First-principles data

Task: estimate the GFN1-xTB (tight binding) result for a bismuth-on-germanium substitution (site 8 of 13) in trigonal ordered Sn₀.₀₆₂₅Ge₀.₈₁₂₅Si₀.₁₂₅ (space group P3m1, no. 156) (1 out of 39).
Answer: theoretical gap between filled and empty levels 0.000 eV

Q: What does PBE+D3 give for neutral fluorine at an interstitial site in trigonal ordered Sn₀.₂₅Si₀.₂₅Ge₀.₅ (space group P3m1, no. 156) (32-site supercell)?
A: The theoretical gap between filled and empty levels is 0.000 eV.

Q: What does PBE give for a neutral vacancy on the silicon sublattice (site 5 of 5) in monoclinic ordered Si₀.₅Ge₀.₅ (space group Cm, no. 8) (30-site supercell)?
A: The theoretical gap between filled and empty levels is 0.000 eV.

Q: What does HSE06 give for a neutral vacancy on the carbon sublattice (6-fold site) in rhombohedral Al₄C₃ (-1.5% biaxial strain in the (0001) plane, 28-atom supercell)?
A: The theoretical gap between filled and empty levels is 0.000 eV.

Task: estimate the HSE06 result for O substituting for F (site 2 of 4) in Mg3NiF8 (space group P2/m) (12.5% O).
Answer: theoretical gap between filled and empty levels 2.762 eV, net spin moment of the cell 3 μB and largest spin moment on one atom 1.793 μB

Task: estimate the PBEsol result for a neutral vacancy on the germanium sublattice in tetragonal ZnGeP₂ (space group P4̄m2, no. 115) (32-site supercell).
Answer: theoretical gap between filled and empty levels 0.000 eV

Task: estimate the GFN1-xTB (tight binding) result for an aluminum-on-germanium substitution (site 2 of 5) in tetragonal ordered Ge₀.₈Si₀.₂ (space group I4̄m2, no. 119) (Al doping level: 6.25%).
Answer: theoretical gap between filled and empty levels 0.000 eV

Q: What does LAK give for a neutral arsenic antisite on the sulfur site (next to 1 P) in tetragonal Na₆AsPS₈ (space group P4̄, no. 81) (32-site supercell)?
A: The theoretical gap between filled and empty levels is 0.888 eV.

Q: What does AM05 give for a neutral Ge vacancy (next to 2 Si and 2 Sn) in SnSi3Ge4 (space group I212121) (32-atom cell)?
A: The theoretical gap between filled and empty levels is 0.000 eV.

Task: estimate the mBJ result for Zr substituting for Y (6-fold site) in Y4As2S3 (space group P-6m2) (1 in 12).
Answer: theoretical gap between filled and empty levels 0.000 eV

Q: What does PBE give for a gallium-on-zinc substitution in rhombohedral ordered Mg₀.₅Zn₀.₅Se (space group R3̄m, no. 166) (1 out of 7)?
A: The theoretical gap between filled and empty levels is 0.000 eV.

Q: What does PBEsol give for a neutral In vacancy (site 2 of 3) in InGaAsSb (space group Pm) (24-atom cell)?
A: The theoretical gap between filled and empty levels is 0.000 eV.

Task: estimate the PBEsol result for a neutral vacancy on the tellurium sublattice in rhombohedral ordered PbTe₀.₅S₀.₅ (space group R3̄m, no. 166) (28-site supercell).
Answer: theoretical gap between filled and empty levels 0.168 eV

Task: estimate the LDA result for Nb substituting for Sn (site 3 of 4) in Sn2S3Se (space group P1) (1 in 8) (remark: doubtful: the moment doesn't fit the electron count, so bands are partly filled on this k-mesh).
Answer: theoretical gap between filled and empty levels 0.000 eV

Q: What does PBEsol+D3(BJ) give for Si substituting for Ga (site 1 of 2) in InGa2As3 (space group P21) (1 in 8)?
A: The theoretical gap between filled and empty levels is 0.000 eV.

Task: estimate the PBE result for a neutral gallium antisite on the antimony site (next to 2 Ga and 2 In) in monoclinic Ga₂InSb₃ (space group Cm, no. 8) (30-site supercell).
Answer: theoretical gap between filled and empty levels 0.000 eV